DFT-r2SCAN run on brown phase BaNd₂CuO₅ (remark: 4f moments left out; the magnetic order is undecided) finished: max. atomic moment = 0.61 μ_B, saturation magnetisation μ_0M_s = 0.09 T, energy of the lowest non-ferromagnetic order relative to the ferromagnetic state = 0.0 meV per magnetic atom
DFT-r2SCAN run on Co3Cu4 (I4/mmm) finished: shear modulus = 73 GPa, Young's modulus E = 194 GPa